DFT results

formula & system & functional & remark & result \\
\hline
SbCl₃ adsorbate on the (101) surface of α-cristobalite SiO₂ with a single silanol coverage of 4.9 per nm² & adsorbed without dissociation, 0.61/nm² & r2SCAN+rVV10 & - & slab deformation energy 0.21 eV; adsorbate strain energy (distortion/interaction analysis) 0.06 eV; interaction energy of the deformed adsorbate and surface -0.95 eV; change in nonlocal dispersion energy on adsorption -0.28 eV; change in zero-point energy upon adsorption 0.01 eV; highest normal-mode wavenumber of the adsorbate in the harmonic approximation 357 1/cm \\
C₂H₂ on am-Al₂O₃ with a surface OH concentration of 7.2×10¹⁴ cm⁻² & adsorbed without dissociation, 0.90/nm² & r2SCAN+rVV10 & one small patch, and a learned potential made the glass; the surface is metastable, as it has a lower form; at best metastable, as a reacted form is lower in r2SCAN+rVV10 & slab deformation energy 0.13 eV; adsorbate strain energy (distortion/interaction analysis) 0.00 eV; interaction energy of the deformed adsorbate and surface -0.60 eV; change in nonlocal dispersion energy on adsorption -0.15 eV; change in zero-point energy upon adsorption 0.04 eV; highest normal-mode wavenumber of the adsorbate in the harmonic approximation 3457 1/cm \\
pyridine adsorbed on chlorinated monoclinic HfO2(-111), with 2.3 terminal Cl and 6.9 bridging Cl per nm² & adsorbed without dissociation, 0.76/nm² & r2SCAN+rVV10 & - & slab deformation energy 0.05 eV; adsorbate strain energy (distortion/interaction analysis) 0.01 eV; interaction energy of the deformed adsorbate and surface -0.53 eV; change in nonlocal dispersion energy on adsorption -0.27 eV \\
Sn(NEtMe)4 adsorbed on bare Cu(111) & adsorbed without dissociation, 0.67/nm² & r2SCAN+rVV10 & partly dissociated, with a bond stretched by over 18%; at best metastable, as a reacted form is lower in r2SCAN+rVV10 & slab deformation energy 0.31 eV; adsorbate strain energy (distortion/interaction analysis) 3.02 eV; interaction energy of the deformed adsorbate and surface -5.56 eV; change in nonlocal dispersion energy on adsorption -1.35 eV \\
MeOH adsorbed on fluorinated anatase TiO2(101), with 5.2 terminal F and 5.2 bridging F per nm² & adsorbed without dissociation, 0.86/nm² & r2SCAN+rVV10 & - & slab deformation energy 0.92 eV; adsorbate strain energy (distortion/interaction analysis) 0.04 eV; interaction energy of the deformed adsorbate and surface -1.57 eV; change in nonlocal dispersion energy on adsorption -0.21 eV; change in zero-point energy upon adsorption 0.09 eV; highest normal-mode wavenumber of the adsorbate in the harmonic approximation 3537 1/cm \\
SiH₂ adsorbed on a bare CoSi₂(111) slab with a Si-Co-Si surface trilayer & adsorbed without dissociation, 0.91/nm² & r2SCAN+rVV10 & - & slab deformation energy 0.08 eV; adsorbate strain energy (distortion/interaction analysis) 0.20 eV; interaction energy of the deformed adsorbate and surface -4.22 eV; change in nonlocal dispersion energy on adsorption -0.20 eV; change in zero-point energy upon adsorption 0.14 eV; highest normal-mode wavenumber of the adsorbate in the harmonic approximation 2197 1/cm \\
SiH₂I₂ on a Si(100)-(2×1) slab whose dimers each hold one OH and one H, with all OH on the same side of the row & adsorbed without dissociation, 0.85/nm² & r2SCAN+rVV10 & - & slab deformation energy 0.04 eV; adsorbate strain energy (distortion/interaction analysis) 0.02 eV; interaction energy of the deformed adsorbate and surface -0.57 eV; change in nonlocal dispersion energy on adsorption -0.29 eV; change in zero-point energy upon adsorption 0.02 eV; highest normal-mode wavenumber of the adsorbate in the harmonic approximation 2283 1/cm \\
Sn(NMe2)4 adsorbed on TiN(111), with a full layer of O in the places of the next N & coverage 1.08 per nm², intact & r2SCAN+rVV10 & an idealized termination; a bond of the surface opens & slab deformation energy 1.75 eV; adsorbate strain energy (distortion/interaction analysis) 0.75 eV; interaction energy of the deformed adsorbate and surface -4.20 eV; change in nonlocal dispersion energy on adsorption -0.77 eV \\
AlHMe2 adsorbed on bare Ru(0001) & adsorbed without dissociation, 0.99/nm² & r2SCAN+rVV10 & at best metastable, as a reacted form is lower in r2SCAN+rVV10 & slab deformation energy 0.26 eV; adsorbate strain energy (distortion/interaction analysis) 0.63 eV; interaction energy of the deformed adsorbate and surface -3.88 eV; change in nonlocal dispersion energy on adsorption -0.51 eV \\
HNMe2 adsorbed on Mo(110), with half a layer of O in threefold hollows (2×1) & adsorbed without dissociation, 0.89/nm² & r2SCAN+rVV10 & - & slab deformation energy 0.26 eV; adsorbate strain energy (distortion/interaction analysis) 0.05 eV; interaction energy of the deformed adsorbate and surface -1.73 eV; change in nonlocal dispersion energy on adsorption -0.39 eV \\
OH on 2×1-reconstructed Si₀.₅Ge₀.₅(100) with both atoms of each dimer capped by one H & adsorbed without dissociation, 0.82/nm² & r2SCAN+rVV10 & one random arrangement of the alloy; a bond of the surface opens & slab deformation energy 2.30 eV; adsorbate strain energy (distortion/interaction analysis) 0.00 eV; interaction energy of the deformed adsorbate and surface -5.06 eV; change in nonlocal dispersion energy on adsorption -0.08 eV; change in zero-point energy upon adsorption 0.13 eV; highest normal-mode wavenumber of the adsorbate in the harmonic approximation 3776 1/cm \\
SiH3(NMe2) adsorbed on hydroxylated wurtzite ZnO(0001), with 5.6 bridging OH per nm² & adsorbed without dissociation, 0.92/nm² & r2SCAN+rVV10 & the slab has an unscreened polarization field; a bond of the surface opens & slab deformation energy 1.74 eV; adsorbate strain energy (distortion/interaction analysis) 2.27 eV; interaction energy of the deformed adsorbate and surface -5.85 eV; change in nonlocal dispersion energy on adsorption -0.47 eV \\
O₃ adsorbed on H-terminated 4H-SiC(0001), with one H on each top Si atom & adsorbed without dissociation, 1.02/nm² & r2SCAN+rVV10 & at best metastable, as a reacted form is lower in r2SCAN+rVV10 & slab deformation energy 0.00 eV; adsorbate strain energy (distortion/interaction analysis) 0.00 eV; interaction energy of the deformed adsorbate and surface -0.18 eV; change in nonlocal dispersion energy on adsorption -0.11 eV; change in zero-point energy upon adsorption 0.02 eV; highest normal-mode wavenumber of the adsorbate in the harmonic approximation 1213 1/cm \\
BuNH2 adsorbed on bare θ-TaN(0001), ending in Ta & adsorbed without dissociation, 1.12/nm² & r2SCAN+rVV10 & the surface is metastable, as it has a lower form & slab deformation energy 0.13 eV; adsorbate strain energy (distortion/interaction analysis) 0.08 eV; interaction energy of the deformed adsorbate and surface -1.98 eV; change in nonlocal dispersion energy on adsorption -0.49 eV \\
PH3 adsorbed on bare GaN(10-10) & coverage 1.01 per nm², intact & r2SCAN+rVV10 & - & slab deformation energy 0.19 eV; adsorbate strain energy (distortion/interaction analysis) 0.12 eV; interaction energy of the deformed adsorbate and surface -1.35 eV; change in nonlocal dispersion energy on adsorption -0.19 eV; change in zero-point energy upon adsorption 0.09 eV; highest normal-mode wavenumber of the adsorbate in the harmonic approximation 2497 1/cm \\
acetylacetone (enol) adsorbed on fluorinated monoclinic ZrO2(-111), with 18.0 F per nm² & adsorbed without dissociation, 0.75/nm² & r2SCAN+rVV10 & the surface is metastable, as it has a lower form; a bond of the surface opens & slab deformation energy 1.10 eV; adsorbate strain energy (distortion/interaction analysis) 0.56 eV; interaction energy of the deformed adsorbate and surface -3.03 eV; change in nonlocal dispersion energy on adsorption -0.46 eV \\
HfBr₄(ads) on clean Co(0001) & adsorbed without dissociation, 1.19/nm² & r2SCAN+rVV10 & - & slab deformation energy 0.32 eV; adsorbate strain energy (distortion/interaction analysis) 2.91 eV; interaction energy of the deformed adsorbate and surface -6.12 eV; change in nonlocal dispersion energy on adsorption -0.96 eV; change in zero-point energy upon adsorption 0.00 eV; highest normal-mode wavenumber of the adsorbate in the harmonic approximation 200 1/cm \\
adsorbed XeF₂ on an unsupported MoS₂ monolayer & adsorbed without dissociation, 0.72/nm² & r2SCAN+rVV10 & - & slab deformation energy 0.00 eV; adsorbate strain energy (distortion/interaction analysis) 0.00 eV; interaction energy of the deformed adsorbate and surface -0.27 eV; change in nonlocal dispersion energy on adsorption -0.19 eV; change in zero-point energy upon adsorption 0.01 eV; highest normal-mode wavenumber of the adsorbate in the harmonic approximation 537 1/cm \\